Task: estimate the HSE06 result for the Ga<sub>Si</sub>-Se<sub>Si</sub> associate in Si (charge 0, spin 1/2, about C3v symmetry, nucleus: Si with 4 Si at 2.36 Å, 5.83 Å from the atom with the most spin, mean of 6 alike) (remark: probably depends on the cell's size; the isotropic part lacks core polarization).
Answer: eigenvalue of A(²⁹Si) closest to zero -18.6 MHz, ²⁹Si hyperfine parameter A<sub>2</sub> (principal values ordered by magnitude) -18.8 MHz and ²⁹Si A-tensor eigenvalue of greatest magnitude -20.2 MHz